Computed values

Calculations on single K adatom on freestanding single-layer h-BN with an B-centred tetravacancy (central B and its three neighbours removed) (at the saddle point for penetration through the sheet) with r2SCAN+rVV10 yield a distance of the atom from the monolayer mid-plane of 0.00 Å, a QTAIM charge of K of 0.70 e, a site-projected moment of K (Hirshfeld scheme) of 0.09 Bohr magnetons, a net spin moment of 1 Bohr magnetons, a shortest potassium–boron distance of 2.41 Å and a shortest potassium–nitrogen distance of 2.62 Å.

With r2SCAN+rVV10, we obtain for a coherent rutile TiO2/GeO2 multilayer with periodic (100) stacking (1 and 1 cation planes in turn, stress-free, space group Cmmm, the ideal rutile cell's axes) (remark: not checked against measurements) a lattice parameter a of 4.517 Å, a length of lattice vector b of 4.517 Å, a length of lattice vector c of 2.895 Å, a V/Z of 29.53 Å³ and a maximum lattice angle deviation from 90° of 0.3 degrees.

Calculations on the reaction 4/3 RuOF4(g) + 2/3 Si2H6(g) → Ru(s) + 1/3 RuO4(g) + 4/3 SiF4(g) + 2 H2(g) with optB88-vdW//rev-vdW-DF2 (remark: this method missed its lab check, putting depositions too far uphill) yield an electronic energy of reaction of -11.02 eV, a ΔrG at 200 °C, pi = 1 bar for every gas of -11.75 eV, a ΔrG at 300 °C, pi = 1 bar for every gas of -11.89 eV and a ΔrG at 400 °C, pi = 1 bar for every gas of -12.03 eV.

Calculations on Ge (Fd-3m) with Bi on 1.85% of the Ge sites (8.1×10²⁰ cm⁻³) (periodic array of neutral dopants, at the undoped r2SCAN lattice) with DFT-r2SCAN (remark: rough, as the carriers share unlike valleys) yield a direction-averaged linear strain of the lattice at zero stress of 0.614 % and a relative change in lattice parameter per unit dopant concentration of 7.58 Å³.